r2SCAN+U run on Ce2Cl4F [Ama2, orthorhombic] finished: net moment = 0.0 μB/atom
rev-vdW-DF2 run on PtSnSe3 [Pnma, orthorhombic] finished: net moment = 0.0 μB/atom
r2SCAN+rVV10 run on BiNbSe4 [P3, trigonal] (remark: the magnetic order is undecided) finished: net moment = 0.1 μB/atom
r2SCAN+rVV10 run on TiWO5 [P21, monoclinic] finished: net moment = 0.0 μB/atom
r2SCAN+U run on BaCoPtO4 [P-1, triclinic] (remark: the magnetic order is undecided) finished: net moment = 0.2 μB/atom
r2SCAN+rVV10 run on MgAuScSiS4 [P3m1] finished: net moment = 0.0 μB/atom
r2SCAN+rVV10 run on FeCuAsI [P21/m, monoclinic] finished: net moment = 0.0 μB/atom
r2SCAN+U run on vanadium dioxide [Cmcm, orthorhombic] finished: net moment = 0.0 μB/atom
DFT (PBEsol) run on CaYFe4Si4 [P4/mmm, tetragonal] (remark: the magnetic order is undecided) finished: net moment = 0.2 μB/atom
r2SCAN+rVV10 run on NbNi3Se5 [P21/m, monoclinic] finished: net moment = 0.0 μB/atom
DFT (r2SCAN) run on Tc2ZnSi3 [P4/nmm, tetragonal] finished: net moment = 0.0 μB/atom
DFT (r2SCAN) run on MgSnP2 [Pca21, orthorhombic] finished: net moment = 0.0 μB/atom
r2SCAN+rVV10 run on K3TiMn2As3S [Cm, monoclinic] finished: net moment = 0.0 μB/atom
r2SCAN+rVV10 run on V3Sb4 [Fmmm] finished: net moment = 0.0 μB/atom
DFT (r2SCAN) run on Al2GeO5 [Cmcm, orthorhombic] finished: net moment = 0.0 μB/atom
r2SCAN+rVV10 run on NbSe [P21/m] finished: net moment = 0.0 μB/atom